rSCAN predicts that rock-salt HfC [Fm-3m] has a theoretical energy gap of 0.00 eV. HSE06@PBE gives rhombohedral InAlO₃ [No. 161] (-4.5% [112̄0] uniaxial strain, lateral dimensions fixed) a theoretical energy gap of 4.48 eV.